crystal, space group, case, theory, remark, result
amorphous InGaZnO4 of low density (5.24 g/cm³), -, "O atom (bonded to 1 In, 1 Ga and 1 Zn; 3.10 Å from the defect) at interstitial H (charge -1; as H on metal; nearest metals Ga at 1.6 Å, In at 2.0 Å, Ga at 2.9 Å, Ga at 3.1 Å and Ga at 3.1 Å)", DFT (r2SCAN), "not checked against measurements; a learned potential made the glass; usually not the lowest form at this charge; without the cell's charged background, about 0.2 eV higher per unit of positive charge; with the core hole its sign may differ", "initial-state chemical shift of the O 1s binding energy from its mean in the defect-free film -0.10 eV; ΔEB(O 1s, initial state) with respect to the same site in the defect-free cell 0.06 eV"
IrAl, Pm-3m, "free-standing 1.84 nm diameter [110] nanowire, 84 atoms per repeat, as Al42Ir42", RPBE on rescaled r²SCAN geometries, this method missed its lab check on elements' work functions, work function 4.33 eV
gas-phase dissociative electron attachment e⁻ + GeH(NMe2)2 → Ge(NMe2)2⁻ + H, -, -, r²SCAN-D4//ωB97X-D3(BJ), not checked against measurements, thermodynamic energy threshold E_thr at 0 K 1.26 eV
SiC, F-43m, extrinsic stacking fault on (111), DFT (r2SCAN), not checked against measurements, planar fault energy -1.0 mJ/m²; unrelaxed fault energy 1.2 mJ/m²
hydrogenated amorphous silicon carbide (SiC:H) with 42% H (modelled as Si40C44H60), -, "reaction Si-C + H2O → Si-OH + H-C of one molecule with one Si-C bond, at one 1.9 Å bond picked for a low transition state, with the attacked Si bonded to 4 C, and the leaving C to 4 Si at angles of 86°, 121° and 122° to the bond, in the product", r²SCAN+rVV10, the glass is a bond-switching model, d(Si–C) between the attacked and leaving atoms 2.61 Å; r(Si_attacked–O_molecule) 1.74 Å; interatomic distance between the reacting molecule's O and the migrating H 1.59 Å; interatomic distance between the departing C and the migrating H 1.08 Å
"otherwise clean Si(001)-2×1, calculated in a cell of four dimers", -, "reaction H* + H* → H2(g) (recombinative desorption) at the two atoms of one dimer (Si-H and Si-H), cell cross-section 1.18 nm² parallel to the surface", RPBE//r²SCAN+rVV10, not checked against measurements, "energy of reaction to the separated products 1.68 eV; ΔEr to the adsorbed product state, prior to desorption 1.70 eV; desorption energy of the gaseous product -0.02 eV"
bare Mo(110), -, "C atom (bonded to H and 2 C, and to Mo of the surface; one of 2 alike) of intact adsorbed HfCp2Me2, coverage 0.89 per nm²", RPBE ΔSCF on r²SCAN+rVV10 geometries, "not checked against measurements; partly dissociated, with a bond stretched by over 18%; at best metastable, as a reacted form is lower", "core-level C 1s binding-energy shift (relative to C bonded to H, 2 C and Hf in gaseous HfCp2Me2, after adding the adsorbate-free surface's work function) -1.57 eV"
the reaction Ti(N(CH3)2)2Cl* + AlH(CH3)2Cl* → TiH(N(CH3)2)2Cl* + Al(CH3)2Cl* on Al-terminated Al3Ti(110), -, -, harmonic transition-state theory on rev-vdW-DF2, "this method missed its lab check on barriers; an adsorbate has partly split; only an estimate, as no saddle converged", "lg(k_rev/s⁻¹) at 300 °C, site-normalised, unit coverages 8.2"